Task: estimate the GFN1-xTB (tight binding) result for ordered In0.5Ga0.5P in P3m1, #156.
Answer: V/N 24 Å³/atom

Task: estimate the r2SCAN result for CrRb2CsO3 in P2_13, #198.
Answer: highest spin magnetic moment among all atomic sites 2.690 μB

Task: estimate the rVV10 result for CoRh in P-6m2, #187 (biaxially strained by +0.5% in the (11-20) plane).
Answer: density of states at the Fermi energy 1.115 states/eV per atom, mean Fermi velocity ⟨vF⟩ 3.579 10⁵ m/s, spin polarization near the Fermi level -27.37 %, highest spin magnetic moment among all atomic sites 1.933 μB, strain-induced change in total energy 0.701 meV per atom and average in-plane normal stress (+ tensile, − compressive) 2.025 GPa

Q: What does HSE06 give for Zr2PbSrO6 in P4/mmm, #123 (fixed SrPbTi2O6 cell)?
A: The calculated VBM–CBM gap is 4.8 eV.